Calculations on RbLaSn2O6 (P4/mmm) (+0.75% biaxial strain in the (100) plane) with PBEsol+D3 yield a theoretical energy band gap of 1.22 eV.